Calculated properties

hydrogen-covered GaN(000-1), reaction Al(CH3)3(g) + H* → Al(CH3)2* + CH4(g) (exchange with a surface group; the molecule's C atom bonds to the surface group's H atom, and the rest of the molecule stays on the surface) at a surface N atom, H on three top atoms in four, 1.05 nm² cell; transition-state theory on HSE06-D3(BJ)//r²SCAN+rVV10 (remark: not checked against measurements); log10 of the gas-surface reaction rate in s⁻¹ per free site at a reactant gas pressure of 1 Torr and 700 °C 4.5; log10 of the gas-surface reaction rate in s⁻¹ per free site at a reactant gas pressure of 1 Torr and 900 °C 3.7; log10 of the gas-surface reaction rate in s⁻¹ per free site at a reactant gas pressure of 1 Torr and 1100 °C 3.1; log10(k/s⁻¹) from the adsorbed state at 700 °C 6.2; log10(k/s⁻¹) from the adsorbed state at 900 °C 7.4; log10(k/s⁻¹) from the adsorbed state at 1100 °C 8.3
tetragonal SrTiO3(001) (clean, TiO2-terminated), etch step *TiF + HF(g) → *TiF-F + H (on 1 O) (HF splitting its H-F bond; once the site has reacted with 1 HF), 1.21 nm² cell; transition-state theory on rev-vdW-DF2//r²SCAN+rVV10 (remark: not checked against measurements; a barrierless path may exist; a higher saddle may lie on the way; a lower path may exist; a surface atom is also pulled from its site); log10 of the rate of passing over the activation barrier in s⁻¹ per available site, gas reactant at 1 Torr, 250 °C 1.2; log10 of the rate of passing over the activation barrier in s⁻¹ per available site, gas reactant at 1 Torr, 600 °C 1.6; log10(k/s⁻¹) from the adsorbed state at 25 °C -3.4; log10(k/s⁻¹) from the adsorbed state at 250 °C 3.6; log10(k/s⁻¹) from the adsorbed state at 600 °C 7.2
stepped Si(001)-(2×1) with rebonded SB steps, H-terminated except at the reaction site, reaction SiH3Cl(g) → SiH2Cl* + H* (dissociative adsorption) at two neighbouring rebonded atoms at a step's foot (bare Si and bare Si), 4.73 nm² cell; transition-state theory on HSE06-D3(BJ)//r²SCAN+rVV10 (remark: r2SCAN+rVV10 missed its lab check on barriers; a barrierless path may exist); log10 of the gas-surface reaction rate in s⁻¹ per free site at a reactant gas pressure of 1 Torr and 800 °C 4.6; log10 of the gas-surface reaction rate in s⁻¹ per free site at a reactant gas pressure of 1 Torr and 1000 °C 4.4
(101)-oriented α-cristobalite SiO2 with 4.9 single surface silanol groups per square nanometer, etch step (*O)2Si(OH)2 + HCOOH(g) → (*O)Si(OCHO)(OH)2 + *OH (HCOOH breaking the Si-O back bond; once the site has reacted with 1 H2O), 1.63 nm² cell; transition-state theory on HSE06-D3(BJ)//r²SCAN+rVV10 with a ωB97M-V cluster correction (remark: r2SCAN+rVV10 missed its lab check on barriers); log₁₀[r(1 Torr, 250 °C)/s⁻¹] for reaction from the gas phase (r per free site) -6.2; log₁₀[r(1 Torr, 600 °C)/s⁻¹] for reaction from the gas phase (r per free site) -3.5; log10(k/s⁻¹) for barrier crossing from the adsorbed state at 25 °C -11.8; log10(k/s⁻¹) for barrier crossing from the adsorbed state at 250 °C -1.5; log10(k/s⁻¹) for barrier crossing from the adsorbed state at 600 °C 3.9
otherwise hydrogen-covered silicon (110) surface, reaction SiH2Cl2(g) → SiH2Cl* + Cl* (dissociative adsorption) at two bonded surface atoms (bare Ge and bare Ge), 1.25 nm² cell; transition-state theory on HSE06-D3(BJ)//r²SCAN+rVV10 with a ωB97M-V cluster correction (remark: r2SCAN+rVV10 missed its lab check on barriers); log10 of the gas-surface reaction rate in s⁻¹ per free site at a reactant gas pressure of 1 Torr and 400 °C 0.5; log10 of the gas-surface reaction rate in s⁻¹ per free site at a reactant gas pressure of 1 Torr and 600 °C 0.7; log10 of the gas-surface reaction rate in s⁻¹ per free site at a reactant gas pressure of 1 Torr and 800 °C 0.8; log10 of the gas-surface reaction rate in s⁻¹ per free site at a reactant gas pressure of 1 Torr and 1000 °C 1.0; log10(k/s⁻¹) from the adsorbed state at 400 °C 8.2; log10(k/s⁻¹) from the adsorbed state at 600 °C 8.9
otherwise hydrogen-terminated 4H-SiC(0001) surface with steps one bilayer high, reaction SiCl4(g) → SiCl3* + Cl* (dissociative adsorption) at two neighbouring atoms of a step's edge (bare C and bare C), 2.62 nm² cell; transition-state theory on rev-vdW-DF2//r²SCAN+rVV10 (remark: r2SCAN+rVV10 missed its lab check on barriers; a spin crossing wasn't calculated); log10 of the gas-surface reaction rate in s⁻¹ per free site at a reactant gas pressure of 1 Torr and 1100 °C -2.6; log10 of the gas-surface reaction rate in s⁻¹ per free site at a reactant gas pressure of 1 Torr and 1350 °C -1.9; log10 of the gas-surface reaction rate in s⁻¹ per free site at a reactant gas pressure of 1 Torr and 1600 °C -1.4
adsorbate-free NiSi(010) (space group Pnma, shortest lattice parameter b), etch step NF3(g) → F (on 1 Si) + NF2 (on 1 Si) (NF3 breaking its N-F bond), 1.13 nm² cell; transition-state theory on r²SCAN+rVV10 (remark: not checked against measurements; the surface is metastable, as it has a lower form); log10 of the rate of passing over the activation barrier in s⁻¹ per available site, gas reactant at 1 Torr, 250 °C 4.6; log10 of the rate of passing over the activation barrier in s⁻¹ per available site, gas reactant at 1 Torr, 600 °C 3.9; log10(k/s⁻¹) from the adsorbed state at 25 °C 10.7; log10(k/s⁻¹) from the adsorbed state at 250 °C 11.7; log10(k/s⁻¹) from the adsorbed state at 600 °C 12.2
non-crystalline InGaZnO4 with 6.9 surface OH per nm², reaction O-TiCl3* + H2O → O-TiCl2(OH)* + HCl (co-reactant's ligand exchange; following O-H* + TiCl4 → O-TiCl3* + HCl; the grafted Ti is bonded to one O and one OH of the surface), 1.16 nm² cell; transition-state theory on rev-vdW-DF2//r²SCAN+rVV10 (remark: r2SCAN+rVV10 missed its lab check on barriers; one patch of a glass that a learned potential made; the products lie above the transition state); log10 of the gas-surface reaction rate in s⁻¹ per free site at a reactant gas pressure of 1 Torr and 100 °C 2.7; log10 of the gas-surface reaction rate in s⁻¹ per free site at a reactant gas pressure of 1 Torr and 200 °C 2.5; log10 of the gas-surface reaction rate in s⁻¹ per free site at a reactant gas pressure of 1 Torr and 300 °C 2.4; log10 of the gas-surface reaction rate in s⁻¹ per free site at a reactant gas pressure of 1 Torr and 400 °C 2.4; log10(k/s⁻¹) from the adsorbed state at 100 °C 5.2; log10(k/s⁻¹) from the adsorbed state at 200 °C 6.9
hydrogen-terminated germanium (110) with one Ge-H bond per top-layer atom, etch step (*Ge)(*GeH)2GeH + HF(g) → (*GeH)2GeHF + *GeH (HF breaking the Ge-Ge back bond), 1.36 nm² cell; transition-state theory on rev-vdW-DF2//r²SCAN+rVV10 (remark: r2SCAN+rVV10 missed its lab check on barriers); log₁₀[r(1 Torr, 25 °C)/s⁻¹] for reaction from the gas phase (r per free site) -21.2; log₁₀[r(1 Torr, 250 °C)/s⁻¹] for reaction from the gas phase (r per free site) -10.7; log₁₀[r(1 Torr, 600 °C)/s⁻¹] for reaction from the gas phase (r per free site) -5.0; log10(k/s⁻¹) for barrier crossing from the adsorbed state at 25 °C -14.4
clean Si0.75Ge0.25(001)-(2×1), coherently strained to the Si lattice constant (−1.0%), reaction SiH4(g) → SiH3* + H* (dissociative adsorption) at the two atoms of one dimer (bare Si and bare Si), 2.36 nm² cell; transition-state theory on r²SCAN+rVV10 (remark: this method missed its lab check on barriers; one random arrangement of the alloy); log10 of the gas-surface reaction rate in s⁻¹ per free site at a reactant gas pressure of 1 Torr and 400 °C 3.3; log10 of the gas-surface reaction rate in s⁻¹ per free site at a reactant gas pressure of 1 Torr and 600 °C 3.2; log10 of the gas-surface reaction rate in s⁻¹ per free site at a reactant gas pressure of 1 Torr and 800 °C 3.3; log10 of the gas-surface reaction rate in s⁻¹ per free site at a reactant gas pressure of 1 Torr and 1000 °C 3.3; log10(k/s⁻¹) from the adsorbed state at 400 °C 9.4; log10(k/s⁻¹) from the adsorbed state at 600 °C 10.0
amorphous Si3N4 with 4.3 NH2 and 4.3 NH per nm², etch step (*N)3SiF + H2O(g) → (*N)2SiF(OH) + *NH (H2O breaking the Si-N back bond), at a site where one Si atom starts bonded to F at 1.59, N at 1.73, N at 1.76, N at 1.78 Å, 1.16 nm² cell; transition-state theory on HSE06-D3(BJ)//r²SCAN+rVV10 (remark: r2SCAN+rVV10 missed its lab check on barriers; its edge-sharing tetrahedra may be unusually reactive; one patch of a glass that a learned potential made; one site of one small amorphous model; the surface is metastable, as it has a lower form); log10 of the rate of passing over the activation barrier in s⁻¹ per available site, gas reactant at 1 Torr, 25 °C -5.5; log10 of the rate of passing over the activation barrier in s⁻¹ per available site, gas reactant at 1 Torr, 250 °C -2.6; log10 of the rate of passing over the activation barrier in s⁻¹ per available site, gas reactant at 1 Torr, 600 °C -0.9; log10(k/s⁻¹) from the adsorbed state at 25 °C -5.0; log10(k/s⁻¹) from the adsorbed state at 250 °C 2.1; log10(k/s⁻¹) from the adsorbed state at 600 °C 5.7
hydroxylated α-Al2O3(0001), with 15.3 bridging OH per nm², reaction O-AlMe2* + H2O → O-AlMe(OH)* + CH4 (co-reactant's ligand exchange; following O-H* + AlMe3 → O-AlMe2* + CH4; the grafted Al is bonded to one O and one OH of the surface), 1.37 nm² cell; transition-state theory on r²SCAN+rVV10 (remark: this method missed its lab check on barriers); log10 of the gas-surface reaction rate in s⁻¹ per free site at a reactant gas pressure of 1 Torr and 100 °C 4.4; log10 of the gas-surface reaction rate in s⁻¹ per free site at a reactant gas pressure of 1 Torr and 200 °C 3.7; log10 of the gas-surface reaction rate in s⁻¹ per free site at a reactant gas pressure of 1 Torr and 300 °C 3.4; log10 of the gas-surface reaction rate in s⁻¹ per free site at a reactant gas pressure of 1 Torr and 400 °C 3.1; log10(k/s⁻¹) from the adsorbed state at 100 °C 5.9; log10(k/s⁻¹) from the adsorbed state at 200 °C 7.1
H-covered GaP(001)-2×2, reaction SiH4(g) + H* → SiH3* + H2(g) (exchange with a surface group; the molecule's H atom bonds to the surface group's H atom, and the rest of the molecule stays on the surface) at a surface P atom, one H on each dimer, 1.18 nm² cell; transition-state theory on RPBE//r²SCAN+rVV10 (remark: not checked against measurements); log10 of the gas-surface reaction rate in s⁻¹ per free site at a reactant gas pressure of 1 Torr and 400 °C -9.6; log10 of the gas-surface reaction rate in s⁻¹ per free site at a reactant gas pressure of 1 Torr and 550 °C -7.2; log10 of the gas-surface reaction rate in s⁻¹ per free site at a reactant gas pressure of 1 Torr and 700 °C -5.6
bare anatase TiO2(101), etch step *TiF + HF(g) → *TiF-F + H (on 1 O) (HF splitting its H-F bond; once the site has reacted with 1 HF), 1.16 nm² cell; transition-state theory on rev-vdW-DF2//r²SCAN+rVV10 (remark: not checked against measurements); log10 of the rate of passing over the activation barrier in s⁻¹ per available site, gas reactant at 1 Torr, 250 °C 0.4; log10 of the rate of passing over the activation barrier in s⁻¹ per available site, gas reactant at 1 Torr, 600 °C 1.2; log10(k/s⁻¹) from the adsorbed state at 25 °C -1.3; log10(k/s⁻¹) from the adsorbed state at 250 °C 4.9; log10(k/s⁻¹) from the adsorbed state at 600 °C 8.2